{"compound": "monoclinic C4 Ti2 V1 Zr1", "space_group": "C2/m, No. 12", "method": "r²SCAN", "volume per atom [Å³/atom]": 10.6}
{"compound": "tetragonal Co4 Cu1 Rh1 Ti2", "space_group": "P4/mmm, No. 123", "system": "at 10 GPa", "method": "PET-OMat-S (machine-learned potential)", "volume per atom [Å³/atom]": 11.5}